formula & symmetry & case & method & maximum atom-resolved spin moment [μB] \\
\hline
Nb3VAs4Te4 & C2 & at 6 GPa & HSE06 & 2.158 \\